Simulation summary

Task: estimate the r²SCAN result for orthorhombic Zn2AgCu4 (Immm).
Answer: mean atoms-in-molecules (AIM) basin volume for Cu 12.0 Å³, mean atoms-in-molecules (AIM) basin volume for Ag 17.8 Å³ and mean atoms-in-molecules (AIM) basin volume for Zn 13.3 Å³

Task: estimate the r²SCAN result for orthorhombic PdZr5 (Cmmm).
Answer: mean atoms-in-molecules (AIM) basin volume for Zr 20.5 Å³ and mean atoms-in-molecules (AIM) basin volume for Pd 26.0 Å³

Task: estimate the r²SCAN result for orthorhombic Zn5Rh6Fe (Immm).
Answer: mean atoms-in-molecules (AIM) basin volume for Fe 10.0 Å³, mean atoms-in-molecules (AIM) basin volume for Rh 16.2 Å³ and mean atoms-in-molecules (AIM) basin volume for Zn 10.4 Å³

Task: estimate the r²SCAN result for hexagonal AgErSi (P-62m).
Answer: mean atoms-in-molecules (AIM) basin volume for Er 16.0 Å³, mean atoms-in-molecules (AIM) basin volume for Ag 20.2 Å³ and mean atoms-in-molecules (AIM) basin volume for Si 22.0 Å³

Task: estimate the r²SCAN result for tetragonal InMgY2 (P4/mmm).
Answer: mean atoms-in-molecules (AIM) basin volume for Y 20.6 Å³, mean atoms-in-molecules (AIM) basin volume for Mg 27.3 Å³ and mean atoms-in-molecules (AIM) basin volume for In 38.9 Å³

Q: What does r²SCAN give for hexagonal InTa2C (P6_3/mmc)?
A: The mean atoms-in-molecules (AIM) basin volume for Ta is 14.5 Å³, the mean atoms-in-molecules (AIM) basin volume for In is 21.9 Å³ and the mean atoms-in-molecules (AIM) basin volume for C is 11.2 Å³.

Task: estimate the r²SCAN result for orthorhombic Ga2ZnMg4 (Cmcm).
Answer: mean atoms-in-molecules (AIM) basin volume for Mg 7.6 Å³, mean atoms-in-molecules (AIM) basin volume for Zn 38.2 Å³ and mean atoms-in-molecules (AIM) basin volume for Ga 34.2 Å³

Task: estimate the r²SCAN result for orthorhombic RhZr2 (Pnma).
Answer: mean atoms-in-molecules (AIM) basin volume for Zr 16.2 Å³ and mean atoms-in-molecules (AIM) basin volume for Rh 28.4 Å³

Q: What does r²SCAN give for monoclinic BiRbO2 (C2/c)?
A: The mean atoms-in-molecules (AIM) basin volume for Rb is 25.8 Å³, the mean atoms-in-molecules (AIM) basin volume for Bi is 25.6 Å³ and the mean atoms-in-molecules (AIM) basin volume for O is 17.1 Å³.

Q: What does r²SCAN give for rhombohedral VNa3O3Se (R3c)?
A: The mean atoms-in-molecules (AIM) basin volume for Na is 9.2 Å³, the mean atoms-in-molecules (AIM) basin volume for V is 8.2 Å³, the mean atoms-in-molecules (AIM) basin volume for O is 18.6 Å³ and the mean atoms-in-molecules (AIM) basin volume for Se is 41.3 Å³.

Q: What does r²SCAN give for Mg3Zn13 (Amm2)?
A: The mean atoms-in-molecules (AIM) basin volume for Mg is 6.0 Å³ and the mean atoms-in-molecules (AIM) basin volume for Zn is 17.6 Å³.

Q: What does r²SCAN+rVV10 give for tetragonal AuRbBr2Cl (I4/mmm)?
A: The mean atoms-in-molecules (AIM) basin volume for Rb is 31.1 Å³, the mean atoms-in-molecules (AIM) basin volume for Au is 20.4 Å³, the mean atoms-in-molecules (AIM) basin volume for Br is 35.5 Å³ and the mean atoms-in-molecules (AIM) basin volume for Cl is 32.0 Å³.

Q: What does r²SCAN+U give for chiolite-type Fe3Na5F14 (P4/mnc)?
A: The mean atoms-in-molecules (AIM) basin volume for Na is 8.8 Å³, the mean atoms-in-molecules (AIM) basin volume for Fe is 7.1 Å³ and the mean atoms-in-molecules (AIM) basin volume for F is 15.0 Å³.

Task: estimate the r²SCAN+rVV10 result for monoclinic LiK4Rb3Cl8 (C2/m).
Answer: mean atoms-in-molecules (AIM) basin volume for Rb 27.4 Å³, mean atoms-in-molecules (AIM) basin volume for K 21.7 Å³, mean atoms-in-molecules (AIM) basin volume for Li 5.0 Å³ and mean atoms-in-molecules (AIM) basin volume for Cl 39.4 Å³

Task: estimate the r²SCAN result for tetragonal Tc2Ba3O7 (I4/mmm).
Answer: mean atoms-in-molecules (AIM) basin volume for Ba 22.1 Å³, mean atoms-in-molecules (AIM) basin volume for Tc 10.3 Å³ and mean atoms-in-molecules (AIM) basin volume for O 12.5 Å³

Q: What does r²SCAN give for orthorhombic UCuKS3 (Cmcm)?
A: The mean atoms-in-molecules (AIM) basin volume for K is 21.3 Å³, the mean atoms-in-molecules (AIM) basin volume for Cu is 13.3 Å³, the mean atoms-in-molecules (AIM) basin volume for U is 19.4 Å³ and the mean atoms-in-molecules (AIM) basin volume for S is 30.0 Å³.